{"formula": "CPV2 MAX phase", "case": "(10-12) facet", "xc": "r2SCAN meta-GGA", "work function φ [eV]": 3.6}
{"formula": "Ta4W", "sg": "I4/m", "case": "(210) surface", "xc": "DFT (PBEsol)", "work function φ [eV]": 4.5}
{"formula": "Ta2VB4 (tantalum vanadium boride)", "sg": "Immm", "case": "(001) facet", "xc": "r2SCAN meta-GGA", "work function φ [eV]": 4.3}
{"formula": "CaCu2Si (calcium copper silicide)", "sg": "P63/mmc", "case": "(10-13) facet", "xc": "r2SCAN meta-GGA", "work function φ [eV]": 3.7}
{"formula": "intermetallic Ti2Zn2In", "sg": "Cmmm", "case": "(111) facet", "xc": "r2SCAN meta-GGA", "work function φ [eV]": 4.2}
{"formula": "intermetallic VRh3", "sg": "Pm-3m", "case": "(211) facet", "xc": "r2SCAN meta-GGA", "work function φ [eV]": 4.6}
{"formula": "W3Re", "sg": "Fm-3m", "case": "(221) surface", "xc": "r2SCAN meta-GGA", "work function φ [eV]": 4.3}
{"formula": "ZrRh3Ge2 (zirconium rhodium germanide)", "sg": "P63/mmc", "case": "(11-20) facet", "xc": "r2SCAN meta-GGA", "work function φ [eV]": 4.7}
{"formula": "intermetallic Co2InSn", "sg": "Fm-3m", "case": "(110) facet", "xc": "r2SCAN meta-GGA", "work function φ [eV]": 4.4}
{"formula": "intermetallic SrPdTl2", "sg": "Cmcm", "case": "(010) facet", "xc": "r2SCAN meta-GGA", "work function φ [eV]": 2.8}
{"formula": "Sc2Hf3N4 (scandium hafnium nitride)", "sg": "P-3m1", "case": "(10-13) facet", "xc": "r2SCAN meta-GGA", "work function φ [eV]": 2.9}
{"formula": "beta-Mn-type Al2CMo3", "case": "(110) facet", "xc": "r2SCAN+rVV10", "work function φ [eV]": 4.4}
{"formula": "CuHf6N4", "sg": "R-3m", "case": "(01-18) surface", "xc": "r2SCAN meta-GGA", "work function φ [eV]": 3.4}
{"formula": "Sc6Sb5Se", "sg": "C2/m", "case": "(10-1) surface", "xc": "r2SCAN meta-GGA", "work function φ [eV]": 4.0}
{"formula": "CeRuRh", "sg": "Imma", "case": "(110) surface", "xc": "r2SCAN meta-GGA", "work function φ [eV]": 3.3}
{"formula": "intermetallic Hf2Os3Al", "sg": "R-3m", "case": "(11-23) facet", "xc": "r2SCAN meta-GGA", "work function φ [eV]": 4.4}
{"formula": "B2 RuSi", "case": "(211) facet", "xc": "DFT (PBEsol)", "work function φ [eV]": 4.9}
{"formula": "half-Heusler CuMgSb", "case": "(110) facet", "xc": "r2SCAN meta-GGA", "work function φ [eV]": 3.9}
{"formula": "ScRhSi (scandium rhodium silicide)", "sg": "Pnma", "case": "(101) facet", "xc": "r2SCAN+rVV10", "work function φ [eV]": 3.5}
{"formula": "intermetallic Y2Rh2Zn", "sg": "Immm", "case": "(001) facet", "xc": "r2SCAN meta-GGA", "work function φ [eV]": 2.7}
{"formula": "Nb6PdPt", "sg": "Pm-3", "case": "(221) surface", "xc": "r2SCAN meta-GGA", "work function φ [eV]": 3.9}
{"formula": "intermetallic Mg4CdTl3", "sg": "P4/mmm", "case": "(103) facet", "xc": "r2SCAN meta-GGA", "work function φ [eV]": 3.8}
{"formula": "NiPtSi2 (nickel platinum silicide)", "sg": "P21/m", "case": "(11-1) facet, NSP calculation", "xc": "r2SCAN meta-GGA", "work function φ [eV]": 4.9}
{"formula": "Tm3Mg2Al", "sg": "P4/mmm", "case": "(110) surface", "xc": "r2SCAN meta-GGA", "work function φ [eV]": 3.7}